Computed values

At the rev-vdW-DF2//r2SCAN+rVV10 level, a neutral In atom on Si's site in clean Si(001)-2×1 at an in-plane strain of +1.5% (surface supercell of 2.44 nm²) (remark: r2SCAN+rVV10 missed its lab check; a bare dimer is flat rather than buckled in some state; may include the trapping of the dopant's carrier; on this stretched face a flat dimer may be lower) shows a surface-layer segregation energy, referenced to the ninth layer, negative if favourable of -1.54 eV, an E(layer 3, between dimer rows) − E(layer 9) of -0.57 eV, a segregation energy from layer 9 to layer 4 (between dimer rows), negative if favorable of -0.38 eV and an E_seg(9→6), negative = favourable of 0.01 eV. According to r2SCAN+rVV10, a neutral Se atom on Ge's site in Cl-covered Ge(001)-2×1 (1.28 nm² cell) (remark: this method missed its lab check; includes a rearrangement of the surface; other bonds change too) has a surface-layer segregation energy, referenced to the ninth layer, negative if favourable of -1.22 eV. At the HSE06-D3(BJ)//r2SCAN+rVV10 level, a neutral Sn atom on Ge's site in clean Ge(001)-2×1, strained by −3.0% in its plane (1.20 nm² cell) (remark: r2SCAN+rVV10 missed its lab check) shows a surface-layer segregation energy, referenced to the ninth layer, negative if favourable of -0.56 eV, a layer-9-to-layer-2 segregation energy, negative values favour segregation of -0.20 eV, an E(layer 3, between dimer rows) − E(layer 9) of -0.20 eV, a segregation energy from layer 9 to layer 4 (between dimer rows), negative if favorable of -0.14 eV and an E_seg(9→6), negative = favourable of 0.01 eV.